Calculated properties

Within RPBE//rev-vdW-DF2, CCHCHCHC* → CHCHCHC* + C* on Pt(111) (remark: the barrier may be too low, as DFT didn't follow the whole path) is found to have an activation energy (E_a) relative to the adsorbed reactant state of 1.87 eV.
Within HSE06, a complex of a fluorine-on-oxygen substitution and a calcium-on-zirconium substitution in monoclinic ZrO2 (lowest-energy configuration for each charge state) (remark: not checked against measurements) is found to have a trace of the relaxation volume tensor for q = -1, E_F at the VBM of 7.1 Å^3, a relaxation volume in charge state -1 with the Fermi level at the conduction band minimum of 7.7 Å^3, a gradient of formation energy against tensile biaxial strain, (001) plane, charge -1, p-type limit (E_F at VBM) of -145 meV/% and a strain sensitivity of the charged-state formation energy at the VBM, q = -1, uniaxial tensile stress along [100], signed per unit tensile strain of -83 meV/%.
Within r²SCAN ΔSCF on r²SCAN+rVV10 geometries, a Zn atom (bonded to 2 C, and to 4 W of the surface) of intact adsorbed ZnEt2 on bare W(110) (coverage 0.88 per nm²) (remark: its lab check passed, but had no case like this; its calibration, in a metal, may not carry over; at best metastable, as a reacted form is lower) is found to have a Zn 2p3/2 binding energy (referenced to the Fermi level, calibrated to one measured line) of 1021.14 eV.
atomic nitrogen incorporated interstitially just below the Si-terminated (10-12) facet of TaSi2 (weakest-bound N at 4.9 atoms/nm² (5/cell), most stable site at 2.15–4.3 Å depth, others still adsorbed) was studied in rev-vdW-DF2, where its lowest of the three N normal-mode frequencies in a rigid host equals 336 cm^-1, its ν_mid(N) (middle of 3 modes, fixed host) equals 637 cm^-1 and its vibrational wavenumber of N in the frozen host (highest of its three modes) equals 791 cm^-1.
Within PBEsol on rescaled r²SCAN geometries, a free-standing 0.62 nm diameter [110] nanowire of Al2Sc in Fd-3m (9 atoms per repeat, as Al6Sc3) (remark: not checked against measurements) is found to have an excess energy with respect to bulk at 0 K of 1.227 eV/atom and an energy relative to bulk, normalised to the nominal surface area (T = 0 K) of 1.71 J/m2.
the gas-phase dissociative electron attachment e⁻ + MoCl(NCMe)2 → MoCl(NCMe)⁻ (rearranged) + MeCN (NCMe: acetonitrile) was studied in CCSD(T)//ωB97X-D3(BJ) (remark: not checked against measurements; some of this molecule's thresholds have a large triples correction), where its thermodynamic threshold (T = 0 K) equals 0.36 eV.
A complex of a boron-on-silicon substitution and a boron-on-carbon substitution in 4H-SiC in P63mc (4H polytype, charge 0, Cs symmetry, atom: the defect's B nearest to Si, with 3 Si as neighbours) was studied in r²SCAN, where its Einstein wavenumber ν̃_E in the stiffest direction with the remaining atoms held fixed equals 812 cm^-1, its middle principal Einstein frequency of the atom with the rest of the lattice held fixed equals 802 cm^-1 and its lowest vibrational wavenumber from the single-atom partial Hessian (all other atoms frozen) equals 406 cm^-1.
Within PBEsol on HSE06 geometries, Y on Al's site next to Y on Al's site in alpha-Al2O3 in R-3c (charge -1, spin 1/2, about C1 symmetry, nucleus: Y with 7 O at 2.08 to 3.05 Å, part of the defect and with the most spin) (remark: hardly checked against measurements for such a metal; the orbital term is left out, and may be large; the isotropic part lacks core polarization) is found to have a ⁸⁹Y isotropic hyperfine coupling constant of -82.2 MHz and an anisotropic ⁸⁹Y hyperfine parameter b (A∥ = a + 2b) of -6.75 MHz.
Within HSE06, a complex of a magnesium-on-aluminum substitution and a magnesium-on-aluminum substitution in AlN (charge +1, spin 3/2, about C1 symmetry, nucleus: N with 3 Al at 1.90 to 1.94 Å and 1 Mg at 2.13 Å, 3.46 Å from the atom with the most spin) is found to have an isotropic part of the nitrogen-14 hyperfine tensor of 5.23 MHz, a ¹⁴N anisotropic hyperfine constant b (A∥ = a + 2b) of 10.3 MHz, a ¹⁴N quadrupole coupling constant e²qQ/h of 5.22 MHz, a η_EFG of 0.00, an atomic spin population (Voronoi partitioning) of 0.653 electrons and a s-projected spin magnetization within the atom's PAW sphere of 0.014 electrons.
Within ωB97X-D3(BJ), the product complex of the gas-phase protolysis RuHCl3 + H2 → RuH2Cl2 + HCl (singlet) is found to have an interatomic distance of the additional H···H contact between the reactants of 1.02 Å, a Mayer BO of the additional intermolecular H-H bond between the reactants of 0.36 and a q_Hirshfeld (first reactant fragment) of -0.17 e.
Within PBE0-D3(BJ)//ωB97X-D3(BJ), the gas-phase protolysis Al(CH3)2Cl + CH3CH2OH → Al(CH3CH2O)(CH3)Cl + CH4 (remark: the same calculation in ωB97M-V missed its lab check on activation energies) is found to have an activation enthalpy at 298 K relative to the separated reactants on the singlet surface of -33.8 kJ/mol.
The reaction Si2H6(g) → Si2H5* + H* (dissociative adsorption) at two top atoms that face each other across a trough (bare Si and bare Si) on otherwise H-saturated Si(110) (lateral cell area of 1.25 nm²) was studied in r²SCAN+rVV10 (remark: this method missed its lab check on barriers; a barrierless path may exist), where its ΔE‡ (from the adsorbed state) equals 0.15 eV, its TS energy vs. separated reactants equals -0.11 eV, its barrier for the reverse reaction equals 2.35 eV and its overall activation energy, largest rise from any state to a later one equals 0.15 eV.
Within r²SCAN ΔSCF on HSE06 geometries, a Si atom (bonded to 4 O at 1.58 to 1.70 Å; 1.0 Å from the defect's centre; 1.0 Å into the amorphous SiO2 from the interface) at an O vacancy with added 2 H (charge +2; 0.7 Å into the amorphous SiO2 from the interface) in a stack of orthorhombic Hf0.5Zr0.5O2(100)/amorphous SiO2 stack (remark: atoms' shifts narrowly missed their lab check; one small model of the interface; the alloy is an ordered stand-in; includes a wider rearrangement of the stack; the frozen core made Si's shifts 12% too large in test molecules) is found to have a Si 2p CLS vs. the same atom with the defect absent of 0.69 eV.
Within ωB97M(2) with measured sublimation enthalpies and rev-vdW-DF2's formation energy of the solid, the reaction Co(iPr-amd)2(g) + SiH3N(CH3)2(g) → CoSi(s) + CH3NCH2(g) + 4 CH3CCH(g) + 2 CH3CN(g) + 8 H2(g) + N2(g) (iPr-amd: N,N'-diisopropylacetamidinate) (remark: the same calculation in ωB97M-V missed its lab check) is found to have a reaction enthalpy at 298 K of 11.04 eV.
Within HSE06, an In vacancy near the interface of Al2O3 on In-terminated InP(001) (6.5 Å into the InP from interface 1, the upper cation-terminated (001) face of InP against Al2O3, at a site bonded to 4 P) (remark: one site in one model; the defect moves or rebonds away from this site) is found to have a net magnetic moment (spin only) in charge state 0 of 1 μB, a shortest P-P distance across the vacancy in charge state 0 of 2.25 Å and a Hirshfeld spin population of the most spin-polarized atom, In, charge state 0 of 0.25 μB.
Manganese interstitial migration in rhombohedral perovskite LaAlO3 (path: the lowest for long-range travel along one line, charge 0) was studied in PBEsol (remark: not checked against measurements), where its migration energy ΔE_m equals 2.12 eV.
Within PBE0-D3(BJ)/SMD//B3LYP-D4, the aqueous cleavage of the Ge-Si bond of Ge(OH)2-Si on an edge of a ten-atom cage cut from silicon and capped with H, as on a (100) face, with Si elsewhere (a cluster model of SiGe) by HF (extra explicit waters: 3, etchant: 1 M, mechanism: associative) (remark: this method missed its lab check) is found to have a free energy of the pre-reaction complex with respect to the isolated reactants at 25 °C of 10.7 kJ/mol, a relative Gibbs energy of TS1 (Ge-F formation, 25 °C, separated reactants taken as zero) of 65.9 kJ/mol, a Gibbs free energy of the first intermediate (adduct) relative to the separated reactants at 25 °C of 61.7 kJ/mol, a Gibbs free energy of the second intermediate (bond cleaved, new group on the central atom) relative to the separated reactants at 25 °C of 121.2 kJ/mol, a Gibbs free energy of TS3 (2 H transfers) relative to the separated reactants at 25 °C of 120.6 kJ/mol and a Gibbs free energy of the product complex relative to the separated reactants at 25 °C of 19.2 kJ/mol.
Within r²SCAN-D4/SMD//B3LYP-D4, Sn–O bond cleavage in SnF3-OSn(OH)3 (a cluster model of SnO2) by HF2⁻ in aqueous solution (plus 3 explicit H2O, etchant conc. 1 M, route beginning with attachment of the incoming group to the metal) (remark: this method missed its lab check; the change with temperature is unreliable; the metal has fewer neighbors than in many solids, so may react far more easily than its film; the metal may hold too few waters; ωB97M-V's barriers on metals are below measured ones; forms with a further bridge, which can be much lower, were left out) is found to have a lg(k/s⁻¹) per bond from Eyring theory at 80 °C and c(etchant) = 1 mol/L of 1.0.
Within HSE06, a technetium-on-titanium substitution in antiferrodistortive SrTiO3 (charge +1, spin 1, about C1 symmetry, nucleus: Ti with 6 O at 1.89 to 2.01 Å, 3.91 Å from the atom with the most spin) (remark: hardly checked against measurements for such a metal; some of the distortion may be the host's own) is found to have a ⁴⁷Ti principal hyperfine coupling constant (smallest in magnitude) of 0.90 MHz, a principal value of A(⁴⁷Ti) with the second-largest magnitude of 1.06 MHz, a ⁴⁷Ti principal hyperfine coupling constant (largest in magnitude) of 1.06 MHz and an a_iso^core(⁴⁷Ti) of 0.33 MHz.
C on P's site next to P on In's site in zinc-blende InP in F-43m (charge 0, spin 1/2, about Cs symmetry, nucleus: P with 1 P at 2.37 Å and 3 In at 2.60 to 2.67 Å, 3.8 Å from the atom with the most spin, mean of 2 alike) was studied in PBEsol on HSE06 geometries, where its atomic spin population (Voronoi partitioning) equals 0.076 electrons.
gaseous B(NH2) (name: amidoboron) was studied in binary-encounter-Bethe (BEB) theory on Hartree-Fock orbitals with an ωB97M-V threshold (remark: this method missed its lab check), where its maximum total EI cross section equals 4.62 Å².
Within r²SCAN, chromium diffusion by exchange with a vacancy in cubic ScAl in Pm-3m (Al sublattice, paired with V_Al, rich limits at the elemental references or the onset of spontaneous vacancy formation, other compounds not considered) (remark: this method missed its lab check; the whole cell distorts, so it may depend on the cell's size; an upper bound; diffusion in real samples may be far faster) is found to have a Sc-rich activation energy for diffusion via equilibrium vacancies of 3.29 eV and an Al-rich activation energy for diffusion via equilibrium vacancies of 4.27 eV.
Within HSE06, Cl on O's site in MgZnO2 in Pmc21 (an ordered alloy, on the 2a site with 2 Mg + 2 Zn neighbours at a mean 1.98 Å, with the pure elements as reservoirs) (remark: not checked against measurements) is found to have a midgap formation energy of 1.16 eV, a favoured charge state with the Fermi energy at the middle of the band gap of 1 e and an E_form at the VBM (q = +1) of -0.77 eV.
the gas-phase dissociative ionization e⁻ + GeCl3(NMe2) → GeCl3 + NMe2⁺ (rearranged) + 2 e⁻ was studied in CCSD(T)//ωB97X-D3(BJ) (remark: not checked against measurements), where its thermodynamic threshold (T = 0 K) equals 8.99 eV.